formula  space group  system  functional  remark  result
near-interface Al-O bond (regular, non-defective) in the Al2O3/In0.5Ga0.5As(001) stack with the cation-terminated substrate  -  1.3 Å into the amorphous Al2O3 from interface 1, the upper cation-terminated (001) face of In0.5Ga0.5As against Al2O3, total charge 0, reaction: among the atoms of Al-O + HCl, a step that breaks In-Cl, O-Al, Al-O and O-H and forms As-In, O-H, Al-O and Al-Cl  r2SCAN+rVV10  one path at one site in one model; an end point may not be fully relaxed; not checked against measurements  formation energy of the initial state from the neutral site and gas-phase HCl -1.02 eV
Ru-site Ta at the coincidence interface of RuAl(110) on O-terminated α-quartz SiO2(0001)  -  1 solute per 1.26 nm², 10:6 surface unit cell match, twist angle 0°, SiO2 strain 1.1% and -1%  RPBE  the same calculation in r2SCAN missed its lab check; an idealized interface, with no sites tried inside the SiO2; the partner has distorted; the host has moments that may be an artifact; the interface was relaxed in a higher electronic state; the conductor would break within itself first; the fracture surfaces are metastable; the bare oxygen-rich face may have a lower form  Rice-Wang strengthening energy per solute atom (positive = strengthening, negative = embrittling), solute remaining on the RuAl surface 0.21 eV
gas-phase abstraction process Al(CH3CH(CH3)O)(CH3)2 + CF3 → Al(CH3CH(CH2)O)(CH3)2 + CHF3  -  -  PBE0-D3(BJ)//ωB97X-D3(BJ)  the same calculation in ωB97M-V missed its lab check on activation energies  activation enthalpy at 298 K relative to the separated reactants on the doublet surface 17.4 kJ mol⁻¹
H-terminated Ge(100)-(2×1) (one H per dimer atom)  -  etch step (*Ge)2(*GeH)GeH + F2(g) → (*Ge)2(*GeH)GeF + HF(g) (F2 replacing H), 1.28 nm² supercell  r2SCAN+rVV10  not checked against measurements  E(separated products) − E(separated reactants) -6.02 eV
wurtzite AlN with 8.33% Be and 8.33% Hf on the cation sublattice  -  zero external stress, single Al40Be4Hf4N48 SQS cell, lowest-lying free (unconstrained) switching path found, 48-f.u. cell  DFT (PBEsol)  not checked against measurements  ferroelectric switching energy barrier 74.3 meV per formula unit
A-lanthanum oxide  -  native O interstitial next to interstitial H (O_i–H_i), charge +1, at a 6-fold site of O, C1 symmetry, local vibrational mode: the 3rd highest of 4, mainly a stretch of O-O  r2SCAN meta-GGA  -  fractional contribution to the kinetic energy of the mode from one oxygen atom located 1.46 Å from the defect oxygen 0.51; fractional contribution of the defect's oxygen atom to the kinetic energy of the mode 0.49; angle of the mode eigenvector to the crystallographic c axis at the defect's oxygen atom 59 degrees
amorphous In-Ga-Zn-O (In:Ga:Zn = 3:1:1)  -  H atom (neighbours In at 1.83 Å (which has 5 O), In at 2.29 Å (5 O); nearest O at 2.57 and 2.58 Å) at interstitial H (charge -1; as H on metal; nearest metals In at 1.8 Å, In at 2.3 Å, In at 2.7 Å, In at 3.0 Å and Ga at 3.2 Å)  LAK on r2SCAN geometries  such values missed their lab check, which had only other elements; a learned potential made the glass; usually not the lowest form at this charge  nuclear quadrupole coupling constant C_Q of ²H 0.044 MHz; quadrupolar asymmetry parameter η_Q 0.34
amorphous In-Ga-Zn-O (In:Ga:Zn = 1:4:1)  -  Ga atom (bonded to 4 O; 3.81 Å from the defect) at an O vacancy (charge +2; the missing O was bonded to 1 In, 2 Ga and 1 Zn; nearest metals In at 2.4 Å, Ga at 2.5 Å, Zn at 2.7 Å, Ga at 2.8 Å and Zn at 3.2 Å)  LAK on r2SCAN geometries  such values missed their lab check; a learned potential made the glass; includes a lasting rearrangement of the glass  ⁷¹Ga NMR quadrupolar coupling parameter C_Q 4.6 MHz
V_O near the SiO2/Ge(001) interface  -  0.5 Å into the amorphous SiO2 from interface 1, total charge 0, reaction: Si-Ge + H2 → Si-H + H-Ge  r2SCAN+rVV10  one path at one site in one model; an end point may not be fully relaxed; may include a change elsewhere in the stack; the path dips below its start; the reactants have a lower arrangement; not checked against measurements  formation energy of the initial state from the neutral site and gas-phase H2 0.85 eV
amorphous In-Ga-Zn oxide (In:Ga:Zn = 5:1:6)  -  H atom (of a hydroxyl; nearest O at 0.970 and 2.44 Å; its O has In at 2.24 Å (which has 6 O), In at 2.25 Å (5 O), Zn at 2.27 Å (5 O)) at interstitial H (charge +1; as a hydroxyl; nearest metals In at 2.6 Å, In at 2.6 Å, Zn at 2.7 Å, Zn at 2.7 Å and In at 3.0 Å)  HSE06 on r2SCAN geometries  such values missed their lab check, which had only other elements; a learned potential made the glass  nuclear quadrupole coupling constant C_Q of ²H 0.292 MHz; quadrupolar asymmetry parameter η_Q 0.05
zinc-blende ZnS(110) with one H2S per top-layer Zn, one third dissociated to SH + H  -  surface S atom (bonded to Zn, and to W of the adsorbate; accepting 2 H bonds from S; 0.2 Å below the adsorbate-free surface's top heavy atom) beside the adsorbed product of the step S-H* + WF6 → S-WF5* + HF, at a coverage of 0.82/nm²  r2SCAN+rVV10  the surface is metastable, as it has a lower form; the product may have lower forms  bonded S–Zn distance 2.35 angstrom; substrate–adsorbate bond distance d(S–W) 2.26 angstrom; min. accepted H-bond length (H···A, donor S) 2.48 angstrom
surface step SiH4* + F* → SiH3* + HF* on an Rh(111) slab carrying 11.9 preadsorbed F atoms per nm²  -  1.01 nm² surface supercell  r2SCAN+rVV10//rev-vdW-DF2  not checked against measurements; it may split as it lands; an adsorbed state may be short-lived; the slab's lower magnetic state isn't used  reaction energy with each species adsorbed separately -1.66 eV
cubic yttrium oxide  Ia-3, cubic  N substitutional on O next to a F substitutional on O (NO–FO), charge -1, spin 1/2, about C1 symmetry, nucleus: Y with 6 O at 2.28 to 2.34 Å, 3.84 Å from the atom with the most spin  PBEsol on HSE06 geometries  this charge is never the stable one  local spin population from Voronoi analysis 0.115 electrons
gaseous SnCl3(OCH2CF3)  -  name: trichloro(2,2,2-trifluoroethoxo)tin  G0W0@ωB97X-D3(BJ)//ωB97X-D3(BJ)  not checked against measurements  binding energy of occupied level 14, counted from the highest, with levels of like energy grouped 17.3 eV; binding energy of occupied level 15, counted from the highest, with levels of like energy grouped 18.1 eV; binding energy of occupied level 16, counted from the highest, with levels of like energy grouped 19.6 eV; binding energy of occupied level 17, counted from the highest, with levels of like energy grouped 20.7 eV; binding energy of occupied level 18, counted from the highest, with levels of like energy grouped 22.7 eV; binding energy of occupied level 19, counted from the highest, with levels of like energy grouped 25.3 eV
reaction Zr(CH3O)(MeCp)2(CH3)* → Zr(CH3O)(MeCp)(CH3)* + (MeCp)* on Al-terminated D023-ZrAl3(110)  -  -  harmonic transition-state theory on RPBE//rev-vdW-DF2  the saddle is mainly another motion than the bond's breaking  base-10 logarithm of the per-site reverse rate constant in s⁻¹ at 300 °C and unit coverages -2.9; log10 of the reactive sticking coefficient at 300 °C -19.2
the reaction Zn(C2H5)2* → Zn(C2H5)* + C2H5* on Ir(111) precovered with 6.8 Cl per nm²  -  1.03 nm² cell  harmonic transition-state theory on r2SCAN+rVV10//rev-vdW-DF2  the same calculation in rev-vdW-DF2 missed its lab check on clean surfaces' barriers; the saddle is mainly another motion than the bond's breaking; may be too fast, as any rise to the separated fragments isn't counted  log10 of the unblocked reaction probability per gas-surface encounter at 300 °C (no blocking by the layer) 0.0
a single Bi adatom at an A step (with a square microfacet) of Co(0001)  -  -  transition-state theory on r2SCAN+rVV10 with RPBE's prefactor  this method missed its lab check on barriers  hop frequency per pathway for crossing the descending step at 25 °C 0.50 s⁻¹; hop frequency per pathway for crossing the descending step at 100 °C 140 s⁻¹; hop frequency per pathway for crossing the descending step at 250 °C 86000 s⁻¹; hop frequency per pathway for crossing the descending step at 400 °C 3e+06 s⁻¹
bare Cu(111)  -  O atom (bonded to C and Si; one of 2 alike) of intact adsorbed Si(OMe)4, coverage 1.14 per nm²  RPBE ΔSCF on r2SCAN+rVV10 geometries  not checked against measurements; the hole is probably overscreened in this small cell  core-level O 1s binding-energy shift (relative to O bonded to C and Si in gaseous Si(OMe)4, after adding the adsorbate-free surface's work function) -0.15 eV
all-amorphous HfO2-on-SiO2 stack  -  O atom (bonded to 3 Hf at 2.01 to 2.14 Å; 2.9 Å from the defect's centre; 2.4 Å into the amorphous HfO2 from the interface) at an O vacancy with added 2 H (charge 0; 0.6 Å into the amorphous HfO2 from the interface) in a stack  PBEsol ΔSCF on HSE06 geometries  atoms' shifts narrowly missed their lab check; one small model of the interface; includes a wider rearrangement of the stack  O 1s CLS vs. mean BE inside defect-free a-HfO2 -0.03 eV; ΔE_init(O 1s) relative to the mean binding energy inside defect-free a-HfO2 -0.08 eV; final-state relaxation component of the oxygen 1s photoemission shift from the average line inside the amorphous HfO2 before the defect is introduced 0.05 eV
gaseous MoCpMe(CO)3  -  name: tricarbonyl(cyclopentadienyl)(methyl)molybdenum  G0W0@ωB97X-D3(BJ)//ωB97X-D3(BJ)  not checked against measurements  binding energy of occupied level 19, counted from the highest, with levels of like energy grouped 23.2 eV; binding energy of occupied level 20, counted from the highest, with levels of like energy grouped 27.5 eV; binding energy of occupied level 21, counted from the highest, with levels of like energy grouped 34.0 eV
c-silicon  -  substitutional Bi dopant next to a substitutional Bi dopant (BiSi–BiSi), spin state with total moment 1 μB for defect charge +1 and 0 μB for defect charge 0  r2SCAN meta-GGA  one charge is never the lowest (negative U); it has rearranged away from the named sites; the pair isn't bound at some charges; one vibration describes it poorly; such values missed their lab check  S_HR in charge state +1, from the geometry of charge state 0 50; ħΩ (charge +1, +1/0 configuration coordinate) 7 meV; ħΩ (charge 0, +1/0 configuration coordinate) 7 meV; emission FWHM at 0 K for hole capture in charge state 0 0.08 eV
the reaction MoOF4* → MoOF3* + F* on Mo(110) precovered with 10.7 O per nm²  -  1.12 nm² cell  r2SCAN+rVV10//rev-vdW-DF2  this method puts whole depositions too far uphill; the layer rearranges into a higher form than its reference, and a lower one may exist; an adsorbed state may be short-lived; the layer has a lower arrangement that the search missed  reaction energy with each species adsorbed separately -0.93 eV
Fe_5/AlN(10-10) (clean surface)  -  prior to any reaction with the substrate  DFT (PBEsol)  the same calculation in r2SCAN+rVV10 missed its lab check  energy of the heaped or upright form relative to the flat-lying form 0.57 eV
a Ge dangling bond (backed by three Ge) near the interface of GeO2 on Ge(001)  -  1.5 Å into the Ge from interface 2, total charge 0, reaction: Ge• + HF → Ge-F + H  HISS  one path at one site in one model; not checked against measurements  reaction energy from isolated reactants to isolated products 1.69 eV
first saddle point along the reaction coordinate for Si–Ge cleavage by HF2⁻ in water (SiGe modeled as a Si(GeH3)(OH)2-GeH3 cluster)  -  1 further explicit water, etchant at 1 mol/L, associative path; at this point: Si-F forms  B3LYP-D4/C-PCM  -  d(Si–Ge) for the bond to the leaving group 2.393 angstrom; absolute value of the imaginary frequency 92 cm-1; forming Si–F bond distance 2.265 angstrom; bond angle between the attacking and departing groups 79 degrees
Zn_3/β-Mo2N(001) (bare surface)  -  most stable isomer not lying flat on the surface  DFT (PBEsol)  -  minimum intra-cluster Zn-Zn bond length 2.48 angstrom; minimum distance to surface N atoms 2.11 angstrom; overall charge state of the cluster from Bader charge analysis -0.07 e; net spin magnetization of the cluster by Hirshfeld partitioning 0.0 μ_B; binding energy of the cluster to the surface, relative to the free cluster in the same frozen geometry (positive if bound) 3.15 eV
amorphous TiSi2O6  -  reaction Ti-O + NH3 → Ti-NH2 + H-O of one molecule with one Ti-O bond, at one 1.93 Å bond picked as typical, with the attacked Ti bonded to 5 O, and the leaving O to 3 Ti at angles of 92° and 128° to the bond  PBE0-D3(BJ) on r2SCAN+rVV10 geometries  not checked against measurements; a learned potential made the glass; other bonds change too; the search is unsure in glasses with a metal  energy of the pre-reaction complex relative to the gas-phase molecule and the bare glass -1.23 eV
amorphous In-Ga-Zn oxide (In:Ga:Zn = 1:1:4)  -  Zn atom (bonded to 5 O; 3.52 Å from the defect) at an O vacancy with one H 4.2 Å away (charge -1; as H on metal; the missing O was bonded to 4 Zn; the metals nearest to the vacant site are Zn at 1.5 Å, Zn at 1.7 Å, In at 2.1 Å, Zn at 2.7 Å and Zn at 3.3 Å)  HSE06 on r2SCAN geometries  such values missed their lab check; a learned potential made the glass; it may ionize in a larger cell; metals trap two of the electrons, and in HSE06 such forms are almost never as stable as charge +1  ⁶⁷Zn NQCC (C_Q) -8.9 MHz
Os  P63/mmc  C migration by the interstitial mechanism  RPBE on rescaled r2SCAN geometries  the same calculation in r2SCAN missed its lab check on diffusivities  E_m (3D diffusion, without ZPE) 1.58 eV; 3D diffusion barrier with r2SCAN zero-point correction 1.57 eV
near-interfacial O vacancy in the am-Al2O3/ZnO(11-20) heterostructure  -  a-Al2O3 side, 0.8 Å from interface 2, local coordination 2 Al + 1 Zn  r2SCAN meta-GGA  one site in one model; includes a wider rearrangement of the stack; not converged with the cell's size; a lower structure may be missing; the same calculation in HSE06 missed its lab check  effective correlation energy U for defect charge q = +1 -1.26 eV
HfO2  Pca21  Si on Hf's site next to a vacancy of O, charge -1, spin 1/2, on the O site with 3 Hf at a mean 2.10 Å, about C1 symmetry, nucleus: Hf with 6 O at 2.00 to 2.29 Å, 3.28 Å from the atom with the most spin  DD-PBE0 on HSE06 geometries  the electron may be partly the host's own  local spin population from Voronoi analysis 0.075 electrons
zinc-blende ZnTe  -  P substitutional on Te (PTe), q = -1, without phonon-carrier scattering  r2SCAN + T-matrix and Boltzmann transport  this method missed its lab check on dopants that give free carriers; the defect's scattering is probably a little low  critical defect concentration for a 10% drop in κ_L at 300 K 3.7e+19 per cm³; critical defect concentration for a 50% drop in κ_L at 300 K 5.2e+20 per cm³